Computed values

When the reaction O-H* + MoF6 → O-MoF5* + HF at a full inhibitor layer of ethanol (bound by EtOH + OH* → C2H5O* + H2O; 3.4 per nm²), less one molecule per cell, on amorphous SiO₂ surface bearing 4.1 OH groups per nm² (at a gas pressure of 10 Pa, in a 1.45 nm² simulation cell) is calculated with transition-state theory on optB88-vdW//r2SCAN+rVV10 (remark: not checked against measurements; one patch of a glass that a learned potential made; the slab has a lower form; with estimated vibrations), the log10 of the site-normalized net reaction rate in s⁻¹ at 250 °C, with competing channels neglected is -3.8, the log10 of the site-normalized net reaction rate in s⁻¹ at 400 °C, with competing channels neglected is -3.2 and the log10 of the site-normalized net reaction rate in s⁻¹ at 550 °C, with competing channels neglected is -2.7. We ran transition-state theory on HSE06-D3(BJ)//r2SCAN+rVV10 on the reaction Mo(PhEt)2 → Mo(PhEt)* + PhEt (Mo(PhEt)2 = bis(ethylbenzene)molybdenum) on amorphous Si3N4 with 4.3 NH2 and 4.3 NH per nm² (1.16 nm² cell, gas at 10 Pa) (remark: r2SCAN+rVV10 missed its lab check on sticking probabilities; a lower path may exist; a structure isn't fully relaxed; an upper limit; crowded by its periodic images; from a constrained structure, not a true saddle; its edge-sharing tetrahedra may be unusually reactive; one patch of a glass that a learned potential made; the slab has a lower form; with estimated vibrations) and found that its log10 of the site-normalized net reaction rate in s⁻¹ at 150 °C, with competing channels neglected is -12.9, its log10 of the site-normalized net reaction rate in s⁻¹ at 250 °C, with competing channels neglected is -11.0, its log10 of the site-normalized net reaction rate in s⁻¹ at 350 °C, with competing channels neglected is -9.7 and its log10 of the site-normalized net reaction rate in s⁻¹ at 450 °C, with competing channels neglected is -8.7.